Simulation summary

Q: What does DFT (r2SCAN) give for the Σ49 (853)[-111] symmetric tilt grain boundary in fcc Rh?
A: The minimum Rh-Rh distance is 2.47 Å.